DFT results

Q: What does SevenNet-l3i5 (machine-learned potential) give for a neutral Au vacancy in Rb4Au2O (space group C2/m) (35-atom cell, from the pure elements)?
A: The formation energy is 0.31 eV.

Task: estimate the BLYP result for a neutral Al vacancy (site 2 of 5) in Pt3Cu2Al10 (space group C2/m) (45-atom cell, from the pure elements) (remark: doubtful: it includes the strain energy of another functional's geometry).
Answer: formation energy 1.48 eV

Q: What does r2SCAN+rVV10 give for a neutral Ni vacancy (VNi) in Cu1 Ni1 Sn2 (space group #51) (32-atom cell, from the pure elements)?
A: The formation energy is 0.37 eV.

Task: estimate the DFT-PBEsol result for a neutral O vacancy (VO) (site 2 of 8) in ordered AlTa₀.₅Nb₀.₅O₄ (space group #8) (36-atom cell, from the pure elements).
Answer: formation energy 6.13 eV

Task: estimate the MS-PBEl result for neutral antisite Ir on the Ni sublattice (IrNi) in Al4 Cu2 Ir1 Ni1 (space group #35) (32-atom cell, from the pure elements) (remark: doubtful: it includes the strain energy of another functional's geometry).
Answer: formation energy -1.24 eV

Task: estimate the DFT-PBEsol result for a neutral Cu vacancy (VCu) (next to 3 Al, 1 Co, 3 Cu and 4 Hf) in Al2 Co1 Cu3 Hf2 (space group #156) (32-atom cell, from the pure elements).
Answer: formation energy 1.49 eV

Q: What does SevenNet-l3i5 (machine-learned potential) give for a neutral Pt vacancy (VPt) (site 2 of 2) in Pt3 Ru1 Y4 (space group #123) (32-atom cell, from the pure elements)?
A: The formation energy is 1.82 eV.

Task: estimate the DFT-r2SCAN result for a neutral P vacancy (VP) (next to 1 Al and 3 In) in ordered In₀.₂₅Ga₀.₂₅Al₀.₅P (space group #160) (32-atom cell, from the pure elements).
Answer: formation energy 2.66 eV